{"formula": "amorphous Ta2O5 surface with OH at an areal density of 4.7 nm⁻²", "case": "surface O atom (bonded to H and Ta, and to Ti of the adsorbate; 2.1 Å below the adsorbate-free surface's top heavy atom) beside the adsorbed product of the step O-H* + O-Ti(NMe2)3* → (O)2Ti(NMe2)2* + HNMe2 (earlier: Ti(NMe2)4 binds at O-H and loses NMe2 as HNMe2), adsorption density 0.79 nm⁻²", "xc": "PBEsol ΔSCF on r²SCAN+rVV10 geometries", "remark": "its lab check passed, but had no case like this; one small patch, and a learned potential made the glass; the surface is metastable, as it has a lower form; the product may have lower forms", "core-level O 1s binding energy (from the vacuum level of the adsorbate-free surface, calibrated to one measured line) [eV]": 536.33, "core-level O 1s binding-energy shift (relative to the substrate's own line) [eV]": 0.99}
{"formula": "a-HfO2 with 6.7 surface OH sites per nm²", "case": "band of the Hf-O stretch of O bonded to Hf and Mo (mixed with the Mo-O stretch of OH bonded to Hf and Mo; Hf-O stretch of OH bonded to Hf and Mo; the higher in wavenumber of 2 such; one mode per cell) at the reacting site after the step O-H* + MoO2Cl2 → O-MoO2Cl* + HCl, supercell cross-section 1.2 nm²", "xc": "r²SCAN+rVV10", "remark": "one small patch, and a learned potential made the glass; the product may have lower forms", "mean length of the stretching bonds [Å]": 2.151, "Cartesian force constant between the bond's two atoms (along the bond) [eV/Å²]": 3.8, "share of the named motion in the band [%]": 25}